SiMe3(NHSiMe3) adsorbed on fluorinated monoclinic ZrO2(-111), with 18.0 F per nm², coverage 0.75 per nm², intact
functional: r²SCAN+rVV10
remark: the surface is metastable, as it has a lower form; a bond of the surface opens
Bader charge on the adsorbate (net, positive for electron loss): 0.25 e
ΔE<sub>vac</sub> on adsorption: -1.89 eV